Calculated properties

TiTa2W2N3 (I4/mmm) was studied in Meep, on r²SCAN, where its image contrast of the mask's dense lines equals 95.3 % and its two-pitch best-focus delta of the mask equals 5.0 nm. Within Meep, on r²SCAN, B1 Ni1 W1 (Pnma) is found to have an image contrast of the mask's dense lines of 94.4 % and a two-pitch best-focus delta of the mask of 6.3 nm. Within Meep, on r²SCAN, Cu1 Ir3 Y2 (P6_3/mmc) is found to have an image contrast of the mask's dense lines of 94.6 % and a two-pitch best-focus delta of the mask of 7.5 nm. Co6GaP2 (P-62m) was studied in Meep, on r²SCAN, where its image contrast of the mask's dense lines equals 96.4 % and its two-pitch best-focus delta of the mask equals 6.0 nm.